cubic NiMnF6 (space group Fm-3m) / HSE06 / maximum local moment m_max: 2.56 μB / net magnetization: 0.54 T / ferromagnetic stabilization energy relative to the lowest competing magnetic order: 27 meV per magnetic atom [measured: NiMnF6 (phase not stated): saturation moment per atom 0.569 μB (4.2 K)]
V14Se3S33 (space group P1) / r²SCAN+rVV10 (remark: the magnetic order is undecided) / maximum local moment m_max: 0.92 μB / net magnetization: 0.00 T / ferromagnetic stabilization energy relative to the lowest competing magnetic order: -1 meV per magnetic atom
orthorhombic NiTcO2(OH)2 (space group Fdd2) / r²SCAN / maximum local moment m_max: 1.62 μB / net magnetization: 0.00 T / ferromagnetic stabilization energy relative to the lowest competing magnetic order: -158 meV per magnetic atom
orthorhombic BaGdCuTe3 (space group Cmcm) / r²SCAN / maximum local moment m_max: 7.01 μB / net magnetization: 0.00 T / ferromagnetic stabilization energy relative to the lowest competing magnetic order: -1 meV per magnetic atom
rhombohedral Ca2Ni6Cu (space group R-3m) / PBE / maximum local moment m_max: 0.36 μB / net magnetization: 0.13 T / unsigned degree of spin polarisation at EF: 35 % / ferromagnetic stabilization energy relative to the lowest competing magnetic order: 4 meV per magnetic atom
Ag3F8 (space group P-1) / HSE06 / maximum local moment m_max: 0.63 μB / net magnetization: 0.00 T
tetragonal VCrSb4 (space group P4/nbm) / r²SCAN / maximum local moment m_max: 3.59 μB / net magnetization: 0.25 T / unsigned degree of spin polarisation at EF: 61 % / ferromagnetic stabilization energy relative to the lowest competing magnetic order: 8 meV per magnetic atom
orthorhombic LiTiVO4 (space group Pmc21) / r²SCAN / maximum local moment m_max: 1.44 μB / net magnetization: 0.33 T / ferromagnetic stabilization energy relative to the lowest competing magnetic order: 3 meV per magnetic atom
LiFeO2 (space group Pnnm) / r²SCAN / maximum local moment m_max: 3.80 μB / net magnetization: 0.00 T / ferromagnetic stabilization energy relative to the lowest competing magnetic order: -282 meV per magnetic atom [measured: LiFeO2 (tetragonal, I41/amd): ordered moment 4.5 μB (for Fe, 77 K)]
orthorhombic LaFeSb3 (space group Pbcm) / r²SCAN / maximum local moment m_max: 2.81 μB / net magnetization: 0.00 T / unsigned degree of spin polarisation at EF: 0.0 % / ferromagnetic stabilization energy relative to the lowest competing magnetic order: -62 meV per magnetic atom
rhombohedral CuFeF6 (space group R-3) / r²SCAN+U / maximum local moment m_max: 4.01 μB / net magnetization: 0.37 T / ferromagnetic stabilization energy relative to the lowest competing magnetic order: 65.3 meV per magnetic atom
monoclinic LiCuCoF6 (space group Pc) / r²SCAN / maximum local moment m_max: 2.97 μB / net magnetization: 0.00 T / ferromagnetic stabilization energy relative to the lowest competing magnetic order: -21.9 meV per magnetic atom
cubic Cu3Cl4 (space group P-43m) / r²SCAN+D3 / maximum local moment m_max: 0.25 μB / net magnetization: 0.08 T / unsigned degree of spin polarisation at EF: 85 % / ferromagnetic stabilization energy relative to the lowest competing magnetic order: 5.4 meV per magnetic atom
Co2(TeO3)Cl2 (space group P21/m) / r²SCAN+U+rVV10 / maximum local moment m_max: 2.58 μB / net magnetization: 0.00 T
Li2Ni3CoO8 (space group P-1) / r²SCAN+U (remark: the magnetic order is undecided) / maximum local moment m_max: 0.97 μB / net magnetization: 0.09 T / ferromagnetic stabilization energy relative to the lowest competing magnetic order: -28 meV per magnetic atom
RbNa2CrO4 (space group I-42m) / r²SCAN+U / maximum local moment m_max: 0.79 μB / net magnetization: 0.00 T / ferromagnetic stabilization energy relative to the lowest competing magnetic order: -2 meV per magnetic atom